Calculated properties

Q: What does optB88-vdW give for an Y dopant on a Sb site (site 1 of 2) in hexagonal GeSb4Te7 (1 in 12) (remark: doubtful: it includes the strain energy of another functional's geometry)?
A: The substitutional energy is -3.36 eV.

Q: What does r2SCAN give for a (001) film of CmAs (about 12 Å thick)?
A: The DOS within ~0.2 eV of EF is 0.089 states/eV per atom, the spin polarisation of the electronic states near the Fermi level is 82.36 % and the maximum site-projected spin moment is 6.588 μ_B.

Task: estimate the SevenNet-l3i5 (machine-learned potential) result for neutral O at an interstitial site in LiRbSiF6 (P312) (27-atom cell, from the pure elements).
Answer: energy of formation 2.43 eV

Q: What does PBEsol give for F substituting for O (4-fold site) in KLaTi2O6 (C2/m) (1 in 18)?
A: The substitutional energy is 0.61 eV.

Q: What does GAM give for CuCa2F8 (C2/m) (remark: doubtful: it includes the strain energy of another functional's geometry)?
A: The formation energy from the elements is -2.54 eV/atom.

Task: estimate the rVV10 result for Nb2PtS4Se2 (C2/m).
Answer: lowest optical phonon frequency at Γ (imaginary shown as negative) 61.38 cm^-1

Task: estimate the PBEsol+D3(BJ) result for a neutral P antisite on the Sb site (site 2 of 5) in AlIn5PSb5 (P1) (36-atom cell, from the pure elements) (remark: doubtful: it includes the strain energy of another functional's geometry).
Answer: energy of formation 0.10 eV

Q: What does r2SCAN give for Pt2AuCu (R-3m)?
A: The DOS within ~0.2 eV of EF is 0.477 states/eV per atom and the average vF is 7.300 10⁵ m/s.

Q: What does r2SCAN+D3(BJ) give for a 2D sheet of Li2TeI6 (R-3) (2 layers)?
A: The mh* (harmonic average over directions) is 1.807 m_0.

Q: What does LDA give for a F dopant on an O site (site 3 of 3) in Y3PO3 (P-1) (1 in 12) (remark: doubtful)?
A: The total spin moment ms of the cell is 0.484 μ_B and the maximum site-projected spin moment is 0.040 μ_B.

Q: What does r2SCAN give for GaAlFe6B (P-6)?
A: The magnetic moment per atom is 1.64 Bohr magnetons per atom.

Q: What does r2SCAN give for a neutral Al interstitial in AlTi2N (R3m) (28-atom cell, from the pure elements) (remark: doubtful: the cell, or its vacuum, may be too small for this result)?
A: The energy of formation is 1.72 eV.